Computed values

Q: What does GAM give for ordered PdTeI0.5Br1.5 in Pm (remark: doubtful: it includes the strain energy of another functional's geometry)?
A: The mixing enthalpy with respect to P21/m PdTeI2 and P21/m PdTeBr2 is -1.876 meV atom⁻¹.

Q: What does rVV10 give for ordered PdTeI1.5Br0.5 in Pm (remark: doubtful: the cell and its end members may not have kept one structure)?
A: The mixing enthalpy with respect to P21/m PdTeI2 and P21/m PdTeBr2 is 7.049 meV atom⁻¹.